Simulation summary

r2SCAN run on Mg2ZnS3 [Cmc21] finished: formation energy = -1.43 eV per atom
r2SCAN+rVV10 run on BiGe2Te4 [C2/m] finished: formation energy = -0.04 eV per atom
r2SCAN+rVV10 run on RbPtSn2 [Cmcm] finished: formation energy = -0.47 eV per atom
r2SCAN run on Hf3N2O3 [Cmcm, No. 63] finished: formation energy = -2.96 eV per atom
r2SCAN run on Cu4Si4ThU [P4/mmm, No. 123] finished: formation energy = -0.51 eV per atom
HSEsol run on Au2HgSe2SnTe2 [C2, No. 5] finished: formation energy = -0.16 eV per atom
r2SCAN+rVV10 run on Bi2In2Sn5 [C2/m, No. 12] finished: formation energy = 0.14 eV per atom
r2SCAN+U+rVV10 run on CaLaFeWO6 [P1] finished: formation energy = -2.78 eV per atom
r2SCAN run on Ru3Si2Ta [P4/mmm, No. 123] finished: formation energy = -0.58 eV per atom
r2SCAN+rVV10 run on MgCdZn2Te4 [I-42m] finished: formation energy = -0.64 eV per atom
r2SCAN+rVV10 run on Ag8Au3 [C2/m, No. 12] finished: formation energy = -0.06 eV per atom
r2SCAN+rVV10 run on GeTi [Cmcm, No. 63] finished: formation energy = -0.65 eV per atom
r2SCAN run on N3Sn2Ti5 [R-3m, No. 166] finished: formation energy = -1.30 eV per atom
r2SCAN run on Ba2O6SeSr [Fm-3m, No. 225] finished: formation energy = -2.32 eV per atom
r2SCAN+rVV10 run on Co2Se3V [P21/m, No. 11] finished: formation energy = -0.50 eV per atom
r2SCAN run on Ba2Ge3Zn [Fmmm, No. 69] finished: formation energy = -0.60 eV per atom
r2SCAN+U run on BaO6VW [C2/c, No. 15] finished: formation energy = -2.65 eV per atom
r2SCAN run on IrGe4 [P3121] finished: formation energy = -0.12 eV per atom
r2SCAN+rVV10 run on Cs2K2OCl2 [I4/mmm] finished: formation energy = -1.85 eV per atom
r2SCAN run on C14 TiZn2 [P63/mmc] finished: formation energy = -0.29 eV per atom
HSEsol run on PbZn15Be16Se32 [I-4] finished: formation energy = -0.86 eV per atom
r2SCANh run on Cs2HgTe [Fm-3m] finished: formation energy = -0.95 eV per atom
r2SCAN run on Li2S4SnZn [I-4, No. 82] finished: formation energy = -1.05 eV per atom
r2SCAN run on GaLuO3 [P63cm, No. 185] finished: formation energy = -2.97 eV per atom
r2SCAN run on C2FeMn4 [C2, No. 5] finished: formation energy = 0.04 eV per atom
rev-vdW-DF2 run on tetragonal BiLaOS2 finished: formation energy = -1.87 eV per atom
r2SCAN run on TiFePd6 [P4/mmm] finished: formation energy = -0.41 eV per atom
r2SCAN run on B4CrY [Pbam, No. 55] finished: formation energy = -0.70 eV per atom
r2SCANh run on Al32C16S8Se7Te [I-4, No. 82] finished: formation energy = -0.63 eV per atom
r2SCAN run on As3Sr2Zn2 [C2/m, No. 12] finished: formation energy = -0.95 eV per atom
r2SCAN run on CaSnTe2 [R-3m, No. 166] finished: formation energy = -1.05 eV per atom
r2SCAN+rVV10 run on wurtzite HgS [P63mc] finished: formation energy = -0.20 eV per atom [measured: HgS (P3121): formation enthalpy = -58.16 kJ/mol (298 K, red form)]